Simulation summary

Task: estimate the DFT-PBEsol result for ordered Ti₀.₈Zr₀.₂N (space group R3̄m).
Answer: density 5.984 g cm⁻³, average nearest-neighbor distance ⟨d_NN⟩ 2.125 angstrom, unit-cell parameter a 3.021 angstrom, lattice constant c 37.15 angstrom and mean bond length between the Ti site and its 6 nearest neighbours 2.116 angstrom